r2SCAN gives CaZn3S4 (Cmc21) an E_f of -1.27 eV atom⁻¹.
r2SCAN gives YSi₂N₃ (Pnma) an E_f of -1.23 eV atom⁻¹.